Computed values

Au6CeSb (space group Fm-3m, no. 225)
functional: DFT-r2SCAN
formation energy: -0.1 eV per atom

Cs6PdRbTe2 (space group P1, no. 1)
functional: DFT-PBE
volume: 61 Å³ per atom

CoFeNiO4 (space group P4122, no. 91)
functional: r²SCAN+U
density: 5.50 g/cm³
energy above competing phases: 41 meV/atom

Cu2LaMg (space group P63/mmc, no. 194)
functional: DFT-r2SCAN
density: 5.78 g/cm³
energy above competing phases: 29 meV/atom
cohesive energy: 3.51 eV/atom
states at Fermi level: 0.74 per eV per atom